r²SCAN gives a Zn atom (bonded to 4 O; 4.00 Å from the defect) at an O vacancy (charge +2; the missing O was bonded to 4 Zn; nearest metals Zn at 1.9 Å, Zn at 1.9 Å, Zn at 2.1 Å, Zn at 2.3 Å and Zn at 3.4 Å) in amorphous In-Zn-O with In:Zn = 1:5 (remark: such values missed their lab check; a learned potential made the glass; includes a lasting rearrangement of the glass) a quadrupole coupling C_Q of ⁶⁷Zn of 14.0 MHz and a field-gradient asymmetry η of 0.82.

r2SCAN molecular dynamics predicts that the Al primary knock-on atom (PKA) in AlF3 (aluminum trifluoride) (α-AlF3 structure, bonded to 6 F, 176-atom supercell at 0 K, recoil about 3° from [0001] and 52° from the nearest bond direction, passing 1.4 Å from the F atom 1.1 Å ahead) has a farthest excursion of the struck atom (after a recoil of 8.29 eV) of 1.29 Å, a farthest excursion of the struck atom (after a recoil of 9.09 eV) of 1.96 Å, a farthest excursion of the struck atom (after a recoil of 9.95 eV) of 2.23 Å and a farthest excursion of the struck atom (after a recoil of 11.9 eV) of 2.43 Å.

PBEsol ΔSCF on r2SCAN+rVV10 geometries gives a surface Ga atom (bonded to 3 O, and to Zn of the adsorbate; 0.1 Å below the adsorbate-free surface's top heavy atom) beside reacted ZnEt2 (split into C2H5Zn (on Ga and O) and C2H5 (on Ga)) on bare β-Ga2O3(010) (coverage 0.73 per nm²) (remark: its lab check passed, but had no case like this; the surface is metastable, as it has a lower form; other products may be lower) a core-level Ga 2p3/2 binding-energy shift (relative to the substrate's own line) of 0.19 eV.

r2SCAN+rVV10//rev-vdW-DF2 predicts that the reaction IrCp(CO)2* → Ir(cyclo[CCHCHCHCH])(CO)2* + H* on Ir(111) precovered with 7.4 O per nm² (simulation cell of 1.61 nm² in the surface plane) (remark: the same calculation in rev-vdW-DF2 missed its lab check on clean surfaces' barriers; the barrier may be far too high, as the path may not begin at the reactant's lowest pose) has an activation barrier from the adsorbed reactant of 1.55 eV and an energy of the transition state relative to the gas-phase reactant of -1.33 eV.